r²SCAN gives Zr2FePtSb2 in I-42d, No. 122 a hole mass (in the ab plane) of 1.2 m_e and a hole mass (along c) of 6.5 m_e.

r²SCAN gives K2W(O2)4 in R-3c a field gradient Vzz (W) of -16.4 ×10²¹ V/m² and a field gradient's asymmetry (W) of 0.08.

r²SCAN+U gives Ba4Ta3VO12 in Im-3m, No. 229 a quadrupole coupling size (Ta) of 2325 MHz, a highest NQR line (Ta) of 498 MHz and a field gradient Vzz (V) of 0.00 ×10²¹ V/m².

r²SCAN predicts that TlPmMo2O8 in P4/nnc, No. 126 has a nearest neighbours (Mo–O) of 1.77 Å, a nearest neighbours (Pm–O) of 2.44 Å and a nearest neighbours (Tl–O) of 3.01 Å.

r²SCAN+rVV10 predicts that RbPtPaS3 in Cmcm has a nearest neighbours (Pt–S) of 2.41 Å, a nearest neighbours (Pa–S) of 2.69 Å and a nearest neighbours (Rb–S) of 3.29 Å.

r²SCAN gives Ba3Sr2In4 in P-3m1, No. 164 a unscreened plasma energy of free electrons of 2.65 eV, a least unscreened plasma energy over polarisations of 2.43 eV, a lowest plasmon of 9.29 eV, a plasmonic quality −ε1/ε2 at 633 nm of 0.33, a sunlight absorbed by an opaque piece of 41 % and a daylight through a 10 nm film of 34 %.

r²SCAN gives La2Pt4Ga3P in P-4m2, No. 115 a nearest neighbours (Pt–Ga) of 2.48 Å, a nearest neighbours (Pt–P) of 2.48 Å and a nearest neighbours (La–Ga) of 3.26 Å.

r²SCAN gives Tb5Au2Bi in I4/mcm, No. 140 a reflectance (450 nm) of 37 %, a reflectance (550 nm) of 44 %, a reflectance (633 nm) of 49 % and a reflectance (650 nm) of 50 %.